Simulation summary

When a (1 0 0) slab of K3W2Si2N8 (P-4) is calculated with r2SCAN meta-GGA, the surface energy is 1.08 J/m².

When Hf3PdAl2 (Fd-3m) is calculated with r2SCAN meta-GGA (remark: the magnetic order is undecided), the magnetic moment is 0.17 μB per atom.

When Ni2As (P4/nmm) is calculated with r2SCAN meta-GGA, the volume is 12.4 Å³ per atom.

When 4H-carborundum is calculated with G0W0 from r2SCAN, the calculated least direct gap by G0W0 with spin-orbit coupling is 4.71 eV and the calculated excess of the least direct gap over the band gap by G0W0 with spin-orbit coupling is 1.24 eV.

We ran r2SCAN meta-GGA on Sr8Ti7GeO24 (Pm-3m) and found that its density is 5.25 g/cm³ and its cohesive energy is 6.31 eV/atom.

We ran r2SCAN meta-GGA on Hf2Zr2TiC4N (C2/m) and found that its density is 8.89 g/cm³, its energy above competing phases is 47 meV/atom, its cohesive energy is 7.61 eV/atom and its states at Fermi level is 0.17 per eV per atom.

When Pd2ZnAl (Fm-3m) is calculated with r2SCAN meta-GGA, the magnetic moment is 0.00 μB per atom.

We ran r2SCAN meta-GGA on Ti19N20 (P4/mmm) and found that its mean surface energy of the equilibrium shape is 0.55 J/m², its share of the equilibrium shape on its main form of face is 74 %, its flatness of the equilibrium shape is 5.68, its elongation of the equilibrium shape is 1, its sphericity of the equilibrium shape is 0.56 and its formation energy of a 5 nm particle is -1.790 eV per atom.

When a (11-20) slab of Cu6GaGe (R-3m) is calculated with r2SCAN meta-GGA, the surface energy is 1.19 J/m².

We ran r2SCAN meta-GGA on Zr11PdAu3C10 (P-3) and found that its volume is 14.1 Å³ per atom.

We ran r2SCAN meta-GGA on LaZr2N3 (P63/mmc) and found that its shear modulus is 134 GPa and its Young's modulus is 332 GPa.

When the neutral aluminum vacancy in LaAl3SiC4 (I4/m) (Al-rich conditions) is calculated with r2SCAN meta-GGA, the formation energy is 4.20 eV.

When Ca2Hf7O16 (P-31m) is calculated with r2SCAN meta-GGA, the depth of the self-trapped electron's level is 1.94 eV, the electron self-trapping energy is 0.51 eV and the depth of the level of an electron self-trapped on Hf is 1.94 eV.

When B3ON2F (Pnma) is calculated with r2SCAN+D4, the magnetic moment is 0.00 μB per atom.

Experiment gives B4C (R-3m) a density of 2.51 g/cm³ (ceramic, sintered). Experiment gives B4C (rhombohedral, R-3m) a cohesive energy of 6.36 eV per atom (atomization energy from thermochemical data at 298 K). We ran r2SCAN meta-GGA on tetraboron carbide (B4C) (Cm) and found that its density is 2.54 g/cm³, its energy above competing phases is -41 meV/atom and its cohesive energy is 6.58 eV/atom.

In the lab, ZnSnAs2 (I-42d) shows a density of 5.53 g/cm³ (chalcopyrite, pycnometric). We ran r2SCAN meta-GGA on chalcopyrite ZnSnAs2 (I-42d) and found that its density is 5.48 g/cm³, its energy above competing phases is -93 meV/atom and its cohesive energy is 2.88 eV/atom.

We ran r2SCAN+U on K9Ni5Sn5O19 (P1) and found that its formation energy is -1.66 eV per atom.

We ran r2SCAN meta-GGA on Ti2CN (P63/mmc) and found that its density is 5.06 g/cm³, its energy above competing phases is 129 meV/atom, its cohesive energy is 6.82 eV/atom and its states at Fermi level is 0.33 per eV per atom.

When Li47TcO23N (Pm) is calculated with r2SCAN meta-GGA (remark: the magnetic order is undecided), the largest atomic moment is 0.50 μB, the magnetisation is 0.02 T and the lead of parallel spins over the best other order is -0.1 meV per magnetic atom.

When In3Al11O18 (R32) is calculated with r2SCAN+rVV10, the magnetic moment is 0.00 μB per atom.

We ran r2SCAN meta-GGA on hexagonal Mn5Si3 and found that its shear modulus is 88 GPa and its Young's modulus is 220 GPa.

We ran r2SCAN meta-GGA on PtAlSi (Cmce) and found that its shear modulus is 77 GPa and its Young's modulus is 200 GPa.

We ran r2SCAN+rVV10 on La11Se (P4/nmm) and found that its volume is 37.7 Å³ per atom.

When Nb2CuZn2Al (Cmcm) is calculated with r2SCAN meta-GGA, the volume is 14.6 Å³ per atom.

When Ba4Nb6O19 (I23) is calculated with HSE06 hybrid DFT, the calculated band gap is 2.82 eV.

When LuY9Co8Al6 (Pm) is calculated with r2SCAN meta-GGA, the largest atomic moment is 1.41 μB and the size of the spin polarisation at Fermi level is 6 %.

When SrMgRuSi2 (P4/nmm) is calculated with DFT (PBEsol), the formation energy is -0.52 eV per atom.

We ran r2SCAN+rVV10 on Er2ScAs3 (Immm) and found that its volume is 22.4 Å³ per atom.

We ran r2SCAN+U on MgNi2O4 (P4122) and found that its largest atomic moment is 1.66 μB, its magnetisation is 0.34 T and its lead of parallel spins over the best other order is 1 meV per magnetic atom.

We ran r2SCAN meta-GGA on bismuth indate (BiInO3) (R3c) and found that its formation energy is -1.54 eV per atom.

When the neutral oxygen vacancy in SrAg3Ru4O12 (C2/m) (O-rich conditions) is calculated with r2SCAN meta-GGA, the formation energy is 3.03 eV.

When K2NiO3 (Pnma) is calculated with r2SCAN+U, the formation energy is -1.21 eV per atom.